DFT results

| Compound | Symmetry | System | Method | Conduction-band effective mass [m_e] |
|---|---|---|---|---|
| Pb3ZrTi2O9 | P4mm | - | r2SCAN meta-GGA | 1.03 |
| MgBr2 | - | sheet | DFT-LDA | 0.38 |